First-principles data

Task: estimate the DFT (PBEsol) result for NpPd5Al2 intermetallic (space group #139) (remark: not the ground state).
Answer: cell length a 4.112 Å, unit cell dimension c 14.80 Å, density ρ 10.93 g/cm³ and average nearest-neighbor distance ⟨d_NN⟩ 2.645 Å

Q: What does DFT (PBEsol) give for Zr3Pd3Al2Ga (space group Amm2) (Amm2 order with 33% unlike pairs)?
A: The reflectivity at 589 nm is 59.00 %, the refractive index n (λ = 589 nm) is 3.473, the k at 589 nm is 3.724, the refractive index n (λ = 193 nm) is 1.359 and the k at 193 nm is 2.040.

Q: What does rev-vdW-DF2 give for ordered WS0.5SeTe0.5 (space group #156) (+1.6% biaxial strain in the (0001) plane, other dimensions held)?
A: The strain energy E_s is 6.565 meV/atom and the average in-plane normal stress (+ tensile, − compressive) is 3.348 GPa.

Q: What does PET-OMat-S (machine-learned potential) give for Ti5Co3 (space group P4/mmm)?
A: The formation energy from the elements is -0.33 eV atom⁻¹.